According to GGA-PBEsol, monoclinic SnPI (space group Cm) has a lattice constant a of 13.10 Å, a lattice constant b of 7.762 Å, a lattice constant c of 9.119 Å, a density of 5.055 g/cm³, a mean distance to the nearest neighbour of 2.696 Å and a β of the conventional cell of 128.4 °.

At the GGA-PBE level, N-site O (O_N) (site 6 of 6) in trigonal In5GaN6 (space group P3m1) (x_O = 5.56%) shows a lattice constant a of 3.529 Å, a lattice constant c of 17.22 Å, a mean distance from the doped site to its 4 nearest neighbours of 2.244 Å and a change in volume per atom of 0.642 %.